Calculated properties

Task: estimate the GGA-PBEsol result for Fe8Co3Pt2Ni3 (space group Amm2) (-1.6% biaxial strain in the (100) plane).
Answer: net magnetization 1.75 Bohr magnetons per atom